First-principles data

Interstitial Sb (Sbᵢ) in cubic CoSi₂ in Fm-3m, #225 was studied in PBEsol (remark: not checked against measurements; may not be converged with the cell's size), where its formation energy relative to the most stable Sb site in the extreme Co-rich limit, where a native defect has zero formation energy equals 4.83 eV, its formation energy relative to the most stable Sb site in the extreme Si-rich limit, where a native defect has zero formation energy equals 4.40 eV and its defect formation energy relative to the lowest-energy Sb site, with chemical potentials halfway between their extremes equals 4.61 eV.

The reaction RuO4 → RuO3* + O* at a full inhibitor layer of ethanol (bound by EtOH → C2H5O* + ½ H2; 4.7 per nm²), less one molecule per cell, on Cu (111), bare (supercell area 1.48 nm², p_gas = 10 Pa) was studied in transition-state theory on rev-vdW-DF2//r2SCAN+rVV10 (remark: not checked against measurements; an unconfirmed saddle; its electronic state is in doubt; the inhibitors move aside, over an unknown barrier; with estimated vibrations), where its Arrhenius activation energy for reaction from the adsorbed state (250 °C) equals 0.57 eV, its common logarithm of the forward reaction rate coefficient (per second, from the adsorbed state) at 250 °C equals 7.7, its log10(k_rev/s⁻¹) at 250 °C equals 9.7 and its log10 of the forward turnover frequency in s⁻¹ at 250 °C, neglecting the reverse reaction equals 4.3.